Calculated properties

compound & space group & method & remark & energy of mixing from Ca4Au3Zn and Ca4Pd3Zn in the Pmm2 structure [meV/atom] \\
\hline
Au3 Ca8 Pd3 Zn2 & #42 & HSE06 & doubtful: it includes the strain energy of another functional's geometry & -9.653 \\